First-principles data

At the HSE06 level, an Au_i center in Si (net spin moment: 0 μB for charge +1, 1 μB for charge 0) (remark: one charge is never the lowest (negative U); from an extrapolated curve; such values missed their lab check) shows a relaxation energy (charge 0, from the geometry of charge +1) of 0.18 eV.
At the r2SCAN level, Ru on Hf's site in monoclinic HfO2 (space group P21/c) (net spin 0 μB at charge -2 and 1 μB at charge -3) (remark: a lower electronic state was found; one charge is never the lowest (negative U); from an extrapolated curve; such values missed their lab check) shows a relaxation energy (charge -3, from the geometry of charge -2) of 1.81 eV.
At the r2SCAN level, a P_Si-H_i pair in 4H-SiC (at the h site of Si, total magnetic moment 1 μ_B for q = +1 and 0 μ_B for q = 0, metastable configuration for q = +1) (remark: one charge is never the lowest (negative U); such values missed their lab check) shows a relaxation energy (charge +1, from the geometry of charge 0) of 0.60 eV, a Huang Rhys factor (charge +1, from the geometry of charge 0) of 9.8, an effective phonon energy (charge +1, along the +1/0 configuration coordinate) of 56 meV, a relaxation energy (charge 0, from the geometry of charge +1) of 0.72 eV, a Huang Rhys factor (charge 0, from the geometry of charge +1) of 9.8 and an effective phonon energy (charge 0, along the +1/0 configuration coordinate) of 70 meV.
At the HSE06 level, a Si_i center in β-Si3N4 (net spin moment: 0 μB for charge -2, 1 μB for charge -3) (remark: such values missed their lab check) shows a relaxation energy (charge -2, from the geometry of charge -3) of 1.40 eV and a relaxation energy (charge -3, from the geometry of charge -2) of 1.80 eV.